DFT results

crystal  system  method  remark  result
IrF₂⁺ formation from gas-phase IrOF₂ (e⁻ + IrOF₂ → IrF₂⁺ + O + 2e⁻)  -  ωB97M-V//ωB97X-D3(BJ)  not checked against measurements  thermochemical threshold energy at 0 K 14.55 eV
reduced-density amorphous InGaZnO₄ (ρ = 4.75 g cm⁻³)  O atom (neighbours Zn at 1.96 Å (which has 4 O), Zn at 2.03 Å (4 O), In at 2.08 Å (3 O), Zn at 2.22 Å (5 O); 3.09 Å from the defect) at an O vacancy holding one H (charge +1; as H on metal; the missing O was bonded to 1 In, 1 Ga and 1 Zn; nearest metals In at 2.0 Å, Zn at 2.0 Å, Ga at 3.4 Å, In at 3.6 Å and Zn at 4.1 Å)  HSE06 ΔSCF on r2SCAN geometries  not checked against measurements; a learned potential made the glass; without the cell's charged background, about 0.2 eV higher per unit of positive charge  core-level O 1s binding-energy shift (relative to its element's mean in the defect-free film) 0.28 eV
rutile SnO₂  substitutional Zr impurity at the Sn site (ZrSn), charge 0, atom: O with 2 Sn at 2.05 to 2.07 Å and 1 Zr at 2.09 Å, 2.1 Å from the defect  PBEsol ΔSCF on r2SCAN geometries  such values missed their lab check  core-level O 1s binding-energy shift (relative to the perfect crystal) -0.17 eV
dissociation of adsorbed SiH₃Cl into SiH₃* and Cl* on Si-terminated t-MoSi₂(112) (tetragonal)  -  harmonic transition-state theory on RPBE//rev-vdW-DF2  -  log10 of the backward rate constant in s⁻¹ (300 °C, per site at unit coverages) -3.6; log10 of the reaction probability per collision from the gas (300 °C) -9.6
bare (0001) surface of α-Al₂O₃  surface O atom (bonded to 3 Al, and to Zn of the adsorbate; 0.2 Å below the adsorbate-free surface's top heavy atom; one of 3 alike) beside reacted ZnEt2 (split into C2H5Zn (on O) and C2H5 (on Al)), adsorption density 0.73 nm⁻²  HSE06 ΔSCF on r2SCAN+rVV10 geometries  its lab check passed, but had no case like this; other products may be lower  core-level O 1s binding energy (from the vacuum level of the adsorbate-free surface, calibrated to one measured line) 535.62 eV; core-level O 1s binding-energy shift (relative to the substrate's own line) 0.39 eV
reaction Ir(cyclo[CH2CHCHCHCHCH])(EtCp)* → Ir(EtCp)* + cyclo[CH2CHCHCHCHCH]* on Ir(111)  -  r2SCAN+rVV10//rev-vdW-DF2  the same calculation in rev-vdW-DF2 missed its lab check  activation barrier from the adsorbed reactant 0.59 eV
HF adsorbed on α-cristobalite SiO2(101) with 4.9 Cl per nm²  coverage 0.61 per nm², intact  HSE06-D3//r2SCAN+rVV10  not checked against measurements  adsorption energy (negative if bound) -0.18 eV
clean (101̄0) surface of ruthenium  H2 adsorbed, supercell area of 0.92 nm²  r2SCAN+rVV10  r2SCAN+rVV10's magnetism here may be an artefact; the adsorbed molecule has a nearly broken bond  shortest distance from the molecule's H to the surface's Ru 1.72 Å; elongation of the molecule's most stretched H-H bond on adsorption 25 %; net Bader charge of the adsorbed molecule -0.08 e